Computed values

compound  space group  system  theory  remark  result
NaSr3BiO6  R-3c, No. 167  -1.2% uniaxial strain along [1-100]  MACE-MPA-0 (machine-learned potential)  -  energy relative to the unstrained cell 0.675 meV/atom; uniaxial stress, positive in tension -1.142 GPa
strontium digallide (SrGa2)  P6/mmm, No. 191  -4.5% uniaxial strain along [1-100], other dimensions held  SCAN  doubtful  energy relative to the unstrained cell 23.35 meV/atom
vanadium disulfide (VS2)  Pa-3, No. 205  +2% biaxial strain in the (001) plane  CHGNet 0.3.0 (machine-learned potential)  -  energy relative to the unstrained cell 7.355 meV/atom; mean in-plane stress, positive in tension 2.803 GPa
MnVN2  R-3m, No. 166  -1% uniaxial strain along [11-20]  MACE-MPA-0 (machine-learned potential)  -  energy relative to the unstrained cell 0.439 meV/atom; uniaxial stress, positive in tension -1.714 GPa
FeCoNi2  Pmm2, No. 25  +2.4% biaxial strain in the (100) plane, other dimensions held  MACE-MPA-0 (machine-learned potential)  -  energy relative to the unstrained cell 15.73 meV/atom; mean in-plane stress, positive in tension 8.865 GPa
Ni-diopside (CaNiSi2O6)  -  +2% uniaxial strain along [001]  MACE-MPA-0 (machine-learned potential)  -  energy relative to the unstrained cell 2.220 meV/atom; uniaxial stress, positive in tension 3.122 GPa
HfTiGe2  Amm2, No. 38  +3% biaxial strain in the (001) plane  PET-OMAD-S (machine-learned potential)  -  energy relative to the unstrained cell 21.18 meV/atom; mean in-plane stress, positive in tension 6.319 GPa
In2GaPAs2  P3m1  +2% uniaxial strain along [0001]  PBE  -  energy relative to the unstrained cell 3.330 meV/atom; uniaxial stress, positive in tension 1.968 GPa
Janus SnSSe  P3m1  -1.6% biaxial strain in the (0001) plane  PBE+D3(BJ)  -  energy relative to the unstrained cell 5.257 meV/atom; mean in-plane stress, positive in tension -2.222 GPa
Al2PAs  P3m1, No. 156  -2.4% uniaxial strain along [0001], other dimensions held  SevenNet-l3i5 (machine-learned potential)  -  energy relative to the unstrained cell 5.661 meV/atom; uniaxial stress, positive in tension -3.477 GPa
YCd4PO4  P4/mmm, No. 123  +1.6% biaxial strain in the (001) plane  PBE  -  energy relative to the unstrained cell 5.172 meV/atom; mean in-plane stress, positive in tension 2.962 GPa
rock-salt nickel oxide  -  -3% biaxial strain in the (110) plane  rigid-ion Morse (force field)  -  energy relative to the unstrained cell 21.38 meV/atom; mean in-plane stress, positive in tension -12.96 GPa
Co7Cu3  Amm2  -1% uniaxial strain along [010]  MEAM (force field)  -  energy relative to the unstrained cell 0.792 meV/atom; uniaxial stress, positive in tension -2.253 GPa
Sn5Si7  P3m1, No. 156  +1.6% biaxial strain in the (10-10) plane, other dimensions held  PET-OMAD-S (machine-learned potential)  -  energy relative to the unstrained cell 5.751 meV/atom; mean in-plane stress, positive in tension 2.165 GPa
Ru5NiGe3Si3  Imm2, No. 44  +2.4% uniaxial strain along [010]  PET-OMAD-S (machine-learned potential)  -  energy relative to the unstrained cell 4.543 meV/atom; uniaxial stress, positive in tension 4.661 GPa
SnPt2Se6  -  atomically thin sheet, +2% biaxial strain in its plane  PBEsol  -  energy relative to the unstrained cell 8.474 meV/atom; mean in-plane stress, positive in tension 1.663 N/m